{"formula": "Ni substituting for Rh at the Σ5 (310)[001] symmetric tilt grain boundary in CsCl-type RhAl", "case": "one solute atom per 0.84 nm²", "xc": "r2SCAN", "remark": "not checked against measurements", "solute segregation energy to the energetically preferred site from a substitutional site in bulk RhAl (negative if bound) [eV]": -0.62}